* BaPtBiO6 (P312): DFT-PBEsol lowest Γ-point phonon frequency excluding acoustic modes (imaginary reported as negative) 89.83 cm^-1
* BaHOI (P6_3mc): r2SCAN+D3(BJ) lowest Γ-point phonon frequency excluding acoustic modes (imaginary reported as negative) 18.66 cm^-1, ε∞ (isotropic average) 3.220, orientationally averaged refractive index in the long-wavelength limit 1.794, linear birefringence (e-ray index minus o-ray index) 0.024
* BaSrSeSO8 (P3m1), under biaxial strain of +1% in the (10-10) plane, other dimensions fixed: DFT-r2SCAN lowest Γ-point phonon frequency excluding acoustic modes (imaginary reported as negative) -48.79 cm^-1, ε∞ (isotropic average) 2.415, orientationally averaged refractive index in the long-wavelength limit 1.554
* MgAl2S4 (R-3m): rev-vdW-DF2 lowest Γ-point phonon frequency excluding acoustic modes (imaginary reported as negative) 57.31 cm^-1, mean phonon thermal conductivity κph at a temperature of 300 K 16.14 W/m·K, in-plane (⊥ c) lattice thermal conductivity at room temperature 23.19 W/m·K, Tr(κL)/3 at room temperature with zero isotopic mass variance 16.35 W/m·K
* In2BNP2 (Cm), -0.75% uniaxial deformation along [001]: DFT-r2SCAN lowest Γ-point phonon frequency excluding acoustic modes (imaginary reported as negative) 78.48 cm^-1
* ScAlGe (P-62m): PET-OMat-S (machine-learned potential) lowest Γ-point phonon frequency excluding acoustic modes (imaginary reported as negative) 84.90 cm^-1
* stannite Cu2CdSiTe4 (I-42m), -3% axial strain along [100] at fixed cross-section: DFT-PBEsol lowest Γ-point phonon frequency excluding acoustic modes (imaginary reported as negative) 36.77 cm^-1
* RuIr2Cu (P4/mmm): DFT-PBEsol lowest Γ-point phonon frequency excluding acoustic modes (imaginary reported as negative) 114.3 cm^-1, basal-plane ρe-ph at room temperature 8.752 μΩ-cm, c-axis resistivity due to electron-phonon scattering at room temperature 11.95 μΩ-cm, EPC constant λ 0.430, conduction-electron mean free path at room temperature 6.944 nm